Calculated properties

compound; symmetry; case; functional; remark; result
bare InP(111)A-(2×2); -; "reaction Ga(CH3)3(g) → Ga(CH3)2* + CH3* (dissociative adsorption; Ga(CH3)2 goes to the P atom and CH3 to the In atom) at two bonded surface atoms (bare In and bare P), 1.80 nm² cell"; transition-state theory on ωB97M-V//r2SCAN+rVV10; r2SCAN+rVV10 missed its lab check on barriers; "log rate (base 10, s⁻¹ per free site) with the gas at 1 Torr as the initial state, at 400 °C 3.5; log rate (base 10, s⁻¹ per free site) with the gas at 1 Torr as the initial state, at 550 °C 2.8; log rate (base 10, s⁻¹ per free site) with the gas at 1 Torr as the initial state, at 700 °C 2.3; log10 k (s⁻¹) for barrier crossing from the adsorbed state, 400 °C 10.2; log10 k (s⁻¹) for barrier crossing from the adsorbed state, 550 °C 10.5; log10 k (s⁻¹) for barrier crossing from the adsorbed state, 700 °C 10.6"
wurtzite AlN with 8.33% Sr and 8.33% Ti on the cation sublattice; -; stress-free, one quasi-random Al40Sr4Ti4N48 cell, uniform polarization reversal through the layered hexagonal structure; r2SCAN; "the same calculation in r2SCAN+rVV10 missed its lab check; real films switch at far lower fields"; "intrinsic coercive field for forward switching, from the steepest slope of the energy path 30.2 MV/cm; backward intrinsic coercive field (maximum-slope estimate from the switching path) 29.3 MV/cm"
InAl3As4; P-43m; O on As's site, an ordered alloy; HSE06; this method missed its lab check; "transition level ε(+/-) measured from the VBM 1.06 eV; transition level ε(+/-) measured down from the CBM 1.09 eV"
Rh(111) (clean surface); -; ordered monolayer of the phosphonic acid C8H19O3P (R-PO(OH)2 → RPO3* + H2, R = octyl), 4.02 molecules per nm², 1 per cell; optB88-vdW on rev-vdW-DF2 geometries; "this kind of calculation missed its lab check; such changes were mostly too negative; noisy by about 0.05 eV"; ΔWF upon coating -0.99 eV
a-In-Zn-O (cation ratio In:Zn = 1:5); -; "Zn atom (bonded to 4 O; 2.69 Å from the defect) at an O vacancy holding two H (charge +2; as one H on metal and a hydroxyl; the missing O was bonded to 2 In and 2 Zn; nearest metals Zn at 1.8 Å, In at 2.4 Å, In at 2.4 Å, Zn at 2.8 Å and Zn at 3.6 Å)"; LAK on r2SCAN geometries; "such values missed their lab check; a learned potential made the glass"; nuclear quadrupole coupling constant C_Q of ⁶⁷Zn -27.2 MHz
monoclinic zirconium oxide; P21/c; V_O-Ca_Zr associate, charge -1, spin 1/2, on the O site with 3 Zr at a mean 2.09 Å, about C1 symmetry, nucleus: O with 4 Zr at 2.16 to 2.27 Å, 2.21 Å from the atom with the most spin; PBEsol on HSE06 geometries; -; "¹⁷O Fermi contact term -5.64 MHz; ¹⁷O dipolar hyperfine coupling T (A∥ = a_iso + 2T) -1.45 MHz; ¹⁷O C_Q -0.53 MHz; atomic spin population (Voronoi partitioning) 0.011 electrons"
Mn-substituted 2H-WSe2 (P63/mmc, 4.17% of W replaced, N_Mn = 6.7×10²⁰ cm⁻³); -; bulk layered crystal, periodic array of neutral dopants, at the undoped r2SCAN+rVV10 lattice, site symmetry mm2, no spin-orbit coupling; LAK on r2SCAN+rVV10 geometries; "not checked against measurements; another form is close in energy, and other methods may prefer it; the valence band edge is ill-defined"; "calculated first moment of the majority-spin Mn d-derived in-gap band, measured from the VBM 0.88 eV; calculated bottom of the majority-spin Mn d level in the gap, above the valence band edge 0.75 eV; calculated maximum energy of the majority-spin Mn d-derived gap states above the VBM 0.99 eV; filling fraction of the majority-spin Mn d state in the bandgap 0.0 %; PDOS weight on Mn of the majority-spin Mn-d in-gap state 40 %"
Si(111), with one H on each top Si atom, then modified (added HF: 5.2 per nm²); -; recoil ejection of H from the surface, kick along the outward normal to the H atom, which has 1 H-Si bond to the surface and lies 1.44 Å below the highest atom, 1.15 nm² cell at 0 K; r2SCAN molecular dynamics; not checked against measurements; "estimated kinetic energy remaining in the outward motion of H once free of the surface, given a recoil of 4.168 eV 0.03 eV; estimated kinetic energy remaining in the outward motion of H once free of the surface, given a recoil of 4.397 eV 0.19 eV; estimated kinetic energy remaining in the outward motion of H once free of the surface, given a recoil of 5.497 eV 1.41 eV"
LaF3(0001); -; ligand transfer F* + CCl4 → Cl* + CFCl3, which hands Cl to a top La atom (originally bonded to 9 F), 1.33 nm² cell; rev-vdW-DF2//r2SCAN+rVV10; "not checked against measurements; other bonds change too"; "net reaction energy including product desorption, relative to the separated reactants -0.27 eV; ΔE_rxn (separated reactants → adsorbed products, before desorption) -0.62 eV; energy change on desorption of the gaseous product 0.35 eV"
isolated La atom dissolved in low-density a-SiO2; -; charge +1, mean over cells' lowest sites; r2SCAN; "this method missed its lab check; the glass is a bond-switching model"; first-neighbour distance of the La atom 2.11 Å
amorphous InGaZnO_x (In/Ga/Zn molar ratio 1/3/6); -; "In atom (neighbours O at 2.06, 2.07, 2.15, 2.17 and 2.62 Å; nearest metal Ga at 2.93 Å; 2.51 Å from the defect) at an O vacancy (charge +2; the missing O was bonded to 1 In, 1 Ga and 2 Zn; nearest metals Ga at 2.2 Å, Zn at 2.2 Å, Zn at 2.3 Å, In at 2.5 Å and Zn at 2.9 Å)"; LAK on r2SCAN geometries; "such values missed their lab check, which had only other elements; a learned potential made the glass"; "quadrupole coupling constant C_Q of ¹¹⁵In -308 MHz; electric-field-gradient (EFG) asymmetry η 0.08"
cubic SrTiO3 (Pm-3m) with Ce/(Ce+Ti) = 12.5% (2.1×10²¹ cm⁻³); -; periodic array of neutral dopants, at the undoped r2SCAN lattice, no spin-orbit coupling; TASK on r2SCAN geometries; "not checked against measurements; forms that distort the whole host were lower"; "VBM shift upon doping, with host-core alignment -0.083 eV; fraction of spectral weight preserved at the valence band edge 98 %; projection of the VBM state onto Ce 0.0 %; CBM shift upon doping, with host-core alignment 0.091 eV; remaining spectral weight at the bottom of the conduction band 62 %; projection of the CBM state onto Ce 0.1 %"